First-principles data

Compound  Symmetry  Functional  Result
Mg8Sn2Bi  C2/m  r2SCAN  Bi 6p orbital occupancy per atom 4.6; normalized first moment of the occupied Bi 6p projected density of states about EF -3.19 eV
CaFe3Si2O8(OH)  P2_1/c  r2SCAN+U  O 2p orbital occupancy per atom 5.2; normalized first moment of the occupied O 2p projected density of states about the VBM -4.50 eV
Zr2TiZn2  Cmmm  r2SCAN  Zr 4d orbital occupancy per atom 3.4; normalized first moment of the occupied Zr 4d projected density of states about EF -1.43 eV; Ti 3d orbital occupancy per atom 2.8; normalized first moment of the occupied Ti 3d projected density of states about EF -0.98 eV; Zn 3d orbital occupancy per atom 9.9; normalized first moment of the occupied Zn 3d projected density of states about EF -7.18 eV
Rb(O2)2  Cmce  r2SCAN  Rb 4p orbital occupancy per atom 6.0; normalized first moment of the occupied Rb 4p projected density of states about EF -10.95 eV; O 2p orbital occupancy per atom 4.0; normalized first moment of the occupied O 2p projected density of states about EF -5.85 eV
Mn2OF3  C2/m  r2SCAN+U  Mn 3d orbital occupancy per atom 5.0; normalized first moment of the occupied Mn 3d projected density of states about EF -3.43 eV; O 2p orbital occupancy per atom 5.1; normalized first moment of the occupied O 2p projected density of states about EF -3.57 eV; F 2p orbital occupancy per atom 5.7; normalized first moment of the occupied F 2p projected density of states about EF -5.55 eV
ordered BaIn2Sn1.5Ge0.5  P-4m2  r2SCAN  Sn 5s orbital occupancy per atom 1.4; normalized first moment of the occupied Sn 5s projected density of states about EF -7.61 eV; Sn 5p orbital occupancy per atom 2.9; normalized first moment of the occupied Sn 5p projected density of states about EF -2.94 eV; Ge 4s orbital occupancy per atom 1.6; normalized first moment of the occupied Ge 4s projected density of states about EF -7.98 eV
C3H10Cl2N2Pt  Pbcm  r2SCAN+rVV10  C 2p orbital occupancy per atom 2.9; normalized first moment of the occupied C 2p projected density of states about the VBM -6.20 eV; Cl 3p orbital occupancy per atom 5.5; normalized first moment of the occupied Cl 3p projected density of states about the VBM -3.42 eV
Y4Cu2AuSb8  I-42m  r2SCAN  Y 4d orbital occupancy per atom 2.2; normalized first moment of the occupied Y 4d projected density of states about EF -2.74 eV; Cu 3d orbital occupancy per atom 9.8; normalized first moment of the occupied Cu 3d projected density of states about EF -3.18 eV; Au 5d orbital occupancy per atom 9.6; normalized first moment of the occupied Au 5d projected density of states about EF -5.33 eV
AlNS2Cl6  P2_1/m  r2SCAN+rVV10  Al 3p orbital occupancy per atom 0.8; normalized first moment of the occupied Al 3p projected density of states about the VBM -2.31 eV; N 2p orbital occupancy per atom 3.2; normalized first moment of the occupied N 2p projected density of states about the VBM -4.43 eV; S 3p orbital occupancy per atom 3.0; normalized first moment of the occupied S 3p projected density of states about the VBM -4.24 eV
La4AgIn12  Im-3m  r2SCAN  In 5s orbital occupancy per atom 1.1; normalized first moment of the occupied In 5s projected density of states about EF -5.42 eV; In 5p orbital occupancy per atom 1.9; normalized first moment of the occupied In 5p projected density of states about EF -2.76 eV
La6CoIr2Pd  R3  r2SCAN  La 5d orbital occupancy per atom 2.1; normalized first moment of the occupied La 5d projected density of states about EF -2.10 eV; La 4f orbital occupancy per atom 0.2; normalized first moment of the occupied La 4f projected density of states about EF -1.99 eV; Co 3d orbital occupancy per atom 8.0; normalized first moment of the occupied Co 3d projected density of states about EF -1.49 eV
LiPbLuSe3  C2/m  r2SCAN  Se 4p orbital occupancy per atom 4.8; normalized first moment of the occupied Se 4p projected density of states about the VBM -2.07 eV
Ba2Ag7Ga2  C2/m  r2SCAN  Ga 4p orbital occupancy per atom 2.8; normalized first moment of the occupied Ga 4p projected density of states about EF -2.39 eV
Rb2KInF6  Fm-3m  r2SCAN  In 5p orbital occupancy per atom 0.5; normalized first moment of the occupied In 5p projected density of states about the VBM -1.86 eV; F 2p orbital occupancy per atom 5.7; normalized first moment of the occupied F 2p projected density of states about the VBM -0.80 eV
ordered InSb0.25As0.75  P-43m  r2SCAN+rVV10  In 5s orbital occupancy per atom 1.1; normalized first moment of the occupied In 5s projected density of states about EF -5.89 eV; In 5p orbital occupancy per atom 1.7; Sb 5s orbital occupancy per atom 1.4; normalized first moment of the occupied Sb 5s projected density of states about EF -9.16 eV; Sb 5p orbital occupancy per atom 3.6
Sr6Bi2SbP  P21/c  r2SCAN+rVV10  Sb 5p orbital occupancy per atom 5.0; normalized first moment of the occupied Sb 5p projected density of states about the VBM -0.92 eV; P 3p orbital occupancy per atom 5.0; normalized first moment of the occupied P 3p projected density of states about the VBM -1.26 eV
AgAuSn3  C2/c  r2SCAN  Ag 4d orbital occupancy per atom 9.8; normalized first moment of the occupied Ag 4d projected density of states about EF -5.23 eV; Au 5d orbital occupancy per atom 9.6; normalized first moment of the occupied Au 5d projected density of states about EF -5.24 eV; Sn 5s orbital occupancy per atom 1.6; normalized first moment of the occupied Sn 5s projected density of states about EF -7.02 eV
C4H2O4N2  P2_1/c  r2SCAN+rVV10  C 2p orbital occupancy per atom 1.9; normalized first moment of the occupied C 2p projected density of states about the VBM -6.36 eV; H 1s orbital occupancy per atom 0.5; normalized first moment of the occupied H 1s projected density of states about the VBM -7.60 eV; O 2p orbital occupancy per atom 4.6; normalized first moment of the occupied O 2p projected density of states about the VBM -2.96 eV
C6H12N2NiO6  P2_1  r2SCAN+U+rVV10  C 2p orbital occupancy per atom 2.4; normalized first moment of the occupied C 2p projected density of states about the VBM -5.95 eV; O 2p orbital occupancy per atom 4.8; normalized first moment of the occupied O 2p projected density of states about the VBM -4.01 eV
Tl2Ag2PdO6  C2/m  r2SCAN  Tl 6s orbital occupancy per atom 0.9; normalized first moment of the occupied Tl 6s projected density of states about the VBM -5.57 eV; Tl 6p orbital occupancy per atom 0.7; normalized first moment of the occupied Tl 6p projected density of states about the VBM -3.73 eV; Ag 4d orbital occupancy per atom 9.7; normalized first moment of the occupied Ag 4d projected density of states about the VBM -2.47 eV
skutterudite CeFe4P12  -  r2SCAN  Ce 5d orbital occupancy per atom 2.5; normalized first moment of the occupied Ce 5d projected density of states about the VBM -4.77 eV; Ce 4f orbital occupancy per atom 1.2; normalized first moment of the occupied Ce 4f projected density of states about the VBM -1.07 eV; Fe 3d orbital occupancy per atom 7.1; normalized first moment of the occupied Fe 3d projected density of states about the VBM -1.68 eV
CeAc(BO3)2  C2/c  r2SCAN+U  Ac 5f orbital occupancy per atom 0.4; normalized first moment of the occupied Ac 5f projected density of states about the VBM -4.80 eV; B 2p orbital occupancy per atom 1.0; normalized first moment of the occupied B 2p projected density of states about the VBM -6.63 eV; O 2p orbital occupancy per atom 4.8; normalized first moment of the occupied O 2p projected density of states about the VBM -4.95 eV
C6H2Cl4  P21/c  r2SCAN+rVV10  C 2p orbital occupancy per atom 2.9; H 1s orbital occupancy per atom 0.7; normalized first moment of the occupied H 1s projected density of states about the VBM -6.13 eV; Cl 3p orbital occupancy per atom 5.1; normalized first moment of the occupied Cl 3p projected density of states about the VBM -3.28 eV
Cs3Pb2I4Cl3  Imm2  r2SCAN+rVV10  Cs 5p orbital occupancy per atom 6.0; normalized first moment of the occupied Cs 5p projected density of states about the VBM -7.89 eV; Pb 6s orbital occupancy per atom 2.0; normalized first moment of the occupied Pb 6s projected density of states about the VBM -6.91 eV; Pb 6p orbital occupancy per atom 1.5; I 5p orbital occupancy per atom 5.5
nickel(II) pyrovanadate  C2/m  r2SCAN+U  Ni 3d orbital occupancy per atom 8.1; normalized first moment of the occupied Ni 3d projected density of states about the VBM -2.53 eV; V 3d orbital occupancy per atom 2.9; normalized first moment of the occupied V 3d projected density of states about the VBM -3.72 eV; O 2p orbital occupancy per atom 4.9; normalized first moment of the occupied O 2p projected density of states about the VBM -2.79 eV
Ca2(OH)2BrCl  P3m1  r2SCAN  O 2p orbital occupancy per atom 5.2; normalized first moment of the occupied O 2p projected density of states about the VBM -2.44 eV; H 1s orbital occupancy per atom 0.3; normalized first moment of the occupied H 1s projected density of states about the VBM -5.10 eV; Br 4p orbital occupancy per atom 5.7; normalized first moment of the occupied Br 4p projected density of states about the VBM -1.19 eV
Y11Au4Al9  Cmmm  r2SCAN  Y 4d orbital occupancy per atom 2.2; normalized first moment of the occupied Y 4d projected density of states about EF -2.25 eV; Au 5d orbital occupancy per atom 9.5; normalized first moment of the occupied Au 5d projected density of states about EF -5.58 eV; Al 3p orbital occupancy per atom 2.3; normalized first moment of the occupied Al 3p projected density of states about EF -2.18 eV
Ta4Nb5Pd2  P-1  r2SCAN  Ta 5d orbital occupancy per atom 4.0; normalized first moment of the occupied Ta 5d projected density of states about EF -1.99 eV; Nb 4d orbital occupancy per atom 4.3; normalized first moment of the occupied Nb 4d projected density of states about EF -1.91 eV; Pd 4d orbital occupancy per atom 9.1; normalized first moment of the occupied Pd 4d projected density of states about EF -3.74 eV
Cs4Ag3CaF12  Im-3m  r2SCAN  Cs 5p orbital occupancy per atom 5.9; normalized first moment of the occupied Cs 5p projected density of states about EF -6.29 eV; Ag 4d orbital occupancy per atom 9.4; normalized first moment of the occupied Ag 4d projected density of states about EF -2.73 eV; F 2p orbital occupancy per atom 5.7; normalized first moment of the occupied F 2p projected density of states about EF -3.15 eV
CuMg14NiO16  Pmmm  r2SCAN+U  Cu 3d orbital occupancy per atom 9.2; normalized first moment of the occupied Cu 3d projected density of states about the VBM -4.26 eV; Ni 3d orbital occupancy per atom 8.2; normalized first moment of the occupied Ni 3d projected density of states about the VBM -3.17 eV; O 2p orbital occupancy per atom 5.5; normalized first moment of the occupied O 2p projected density of states about the VBM -3.37 eV
PdIn3  Pnma  r2SCAN  Pd 4d orbital occupancy per atom 9.3; normalized first moment of the occupied Pd 4d projected density of states about EF -3.69 eV; In 5s orbital occupancy per atom 1.1; normalized first moment of the occupied In 5s projected density of states about EF -5.49 eV; In 5p orbital occupancy per atom 1.9; normalized first moment of the occupied In 5p projected density of states about EF -3.66 eV
C11H13BrN2O2S2  P-1  r2SCAN+rVV10  C 2p orbital occupancy per atom 2.7; normalized first moment of the occupied C 2p projected density of states about the VBM -5.68 eV; H 1s orbital occupancy per atom 0.6; normalized first moment of the occupied H 1s projected density of states about the VBM -5.95 eV; O 2p orbital occupancy per atom 4.1; normalized first moment of the occupied O 2p projected density of states about the VBM -5.05 eV